Simulation summary

compound & symmetry & system & functional & remark & calculated max. energy gap near E_F [eV] \\
\hline
SnPb4S4Se & C2 & substitutional Al impurity at the Sn site, 1 in 5 & r²SCAN+rVV10 & doubtful: the cells may differ in a second way, such as a distortion that only some of them made, so their differences needn't come from the stated change & 0.479 \\